Calculated properties

CdNi4P3 (Imm2) | r2SCAN | mean Bader charge on nickel atoms: 0.15 e | mean Bader charge on cadmium atoms: 0.58 e | mean Bader charge on phosphorus atoms: -0.39 e
CuIrNi6 (P4/mmm) | r2SCAN | calculated band gap in the presence of spin-orbit coupling: 0.00 eV
CrFeHf (Imma) | r2SCAN | calculated band gap in the presence of spin-orbit coupling: 0.00 eV
TlWOCl4 (C2/m) | r2SCAN+U+rVV10 | magnitude of the W spin magnetic moment with spin-orbit coupling: 0.41 μB